{"compound": "a-GaZnO (Ga:Zn = 1:2)", "system": "Zn atom (neighbours O at 1.92, 1.99, 2.02 and 2.04 Å; H at 1.74 Å; nearest metal Zn at 2.82 Å; 1.74 Å from the defect) at interstitial H (charge 0; as H on metal; nearest metals Zn at 1.7 Å, Zn at 1.8 Å, Zn at 1.9 Å, Zn at 2.8 Å and Zn at 3.5 Å)", "method": "HSE06 on r2SCAN geometries", "remark": "a learned potential made the glass; the structure isn't a minimum in HSE06; this form is never the stable one in HSE06", "N_s↑ − N_s↓ in the atom's PAW sphere [electrons]": -0.010, "p component of the local spin magnetization in the PAW sphere [electrons]": -0.007, "d-projected spin population within the atomic PAW sphere [electrons]": 0.052}
{"compound": "amorphous multicomponent oxide with In, Ga and Zn cations in a mole ratio of 2:1:2", "system": "Ga atom (neighbours O at 1.82, 1.86, 1.94 and 2.20 Å; nearest metal Zn at 2.92 Å; 1.7 Å from the defect) at an O vacancy (charge +1; the missing O was bonded to 1 In and 2 Ga; nearest metals Ga at 1.7 Å, Ga at 1.9 Å, In at 2.6 Å, Ga at 3.1 Å and Zn at 3.4 Å)", "method": "HSE06 on r2SCAN geometries", "remark": "a learned potential made the glass; this form is never the stable one in HSE06", "N_s↑ − N_s↓ in the atom's PAW sphere [electrons]": 0.046, "p component of the local spin magnetization in the PAW sphere [electrons]": 0.064, "d-projected spin population within the atomic PAW sphere [electrons]": 0.011}
{"compound": "Ga₂O₃ in the amorphous phase", "system": "Ga atom (neighbours O at 1.91, 1.92, 1.99 and 2.16 Å; nearest metal Ga at 2.98 Å; 2.01 Å from the defect) with the most spin in its sphere at an O vacancy holding one H (charge 0; as H on metal; the missing O was bonded to 3 Ga; nearest metals Ga at 1.9 Å, Ga at 2.0 Å, Ga at 2.4 Å, Ga at 3.4 Å and Ga at 3.6 Å)", "method": "HSE06 on r2SCAN geometries", "remark": "a learned potential made the glass; it may ionize in a larger cell; this form is never the stable one in HSE06", "N_s↑ − N_s↓ in the atom's PAW sphere [electrons]": 0.230, "p component of the local spin magnetization in the PAW sphere [electrons]": 0.080, "d-projected spin population within the atomic PAW sphere [electrons]": 0.005}
{"compound": "amorphous In-Ga-Zn oxide (In:Ga:Zn = 2:1:1)", "system": "H atom (neighbours Ga at 1.78 Å (which has 2 O), Zn at 1.80 Å (3 O), In at 2.23 Å (5 O); nearest O at 2.67 and 2.79 Å) at an O vacancy holding one H (charge 0; as H on metal; the missing O was bonded to 1 In, 1 Ga and 1 Zn; nearest metals Zn at 2.0 Å, Ga at 2.2 Å, In at 2.2 Å, Ga at 3.0 Å and Zn at 3.5 Å)", "method": "HSE06 on r2SCAN geometries", "remark": "a learned potential made the glass; the structure isn't a minimum in HSE06; it may ionize in a larger cell; this form is never the stable one in HSE06", "N_s↑ − N_s↓ in the atom's PAW sphere [electrons]": 0.021}